With HSE06, we obtain for As4 In5 N1 (Imm2, no. 44) a calculated electronic band gap of 0.00 eV. Calculations on Nb1 Si1 (P2₁3, no. 198) with WC yield a DOS within ~0.2 eV of E_F of 0.526 states/eV per atom. With HSE06, we obtain for PbSi4C4Sn (P3m1) (remark: without LO-TO splitting) a highest-frequency Γ mode without LO–TO splitting of 902 cm-1. With TASK, we obtain for F3 Na1 (R-3m, no. 166) (remark: doubtful) a conduction-band effective mass of 4.96 m0.